Q: What does DFT-r2SCAN give for Sr2CaPt7Al2 (space group R-3m)?
A: The number of electrons in occupied 5d states per Pt atom is 9.2, the EF-referenced center of mass of the occupied Pt 5d partial DOS is -3.35 eV, the number of electrons in occupied 3p states per Al atom is 2.3 and the EF-referenced center of mass of the occupied Al 3p partial DOS is -4.31 eV.

Q: What does DFT-r2SCAN give for monoclinic Rb₂Sr₂TeO₆ (space group No. 12)?
A: The number of electrons in occupied 2p states per O atom is 5.2 and the band center ε_2p − E_VBM of occupied O states is -1.50 eV.

Q: What does DFT-r2SCAN give for tetragonal MgHfCoRh (space group No. 99)?
A: The number of electrons in occupied 5d states per Hf atom is 3.1, the EF-referenced center of mass of the occupied Hf 5d partial DOS is -2.81 eV, the number of electrons in occupied 3d states per Co atom is 7.9, the EF-referenced center of mass of the occupied Co 3d partial DOS is -1.91 eV, the number of electrons in occupied 4d states per Rh atom is 8.5 and the EF-referenced center of mass of the occupied Rh 4d partial DOS is -2.81 eV.

Task: estimate the DFT-r2SCAN result for orthorhombic Mg₅Rh₆Te (space group No. 65).
Answer: number of electrons in occupied 4d states per Rh atom 8.8, EF-referenced center of mass of the occupied Rh 4d partial DOS -2.25 eV, number of electrons in occupied 5s states per Te atom 1.6, EF-referenced center of mass of the occupied Te 5s partial DOS -13.56 eV, number of electrons in occupied 5p states per Te atom 4.0 and EF-referenced center of mass of the occupied Te 5p partial DOS -5.98 eV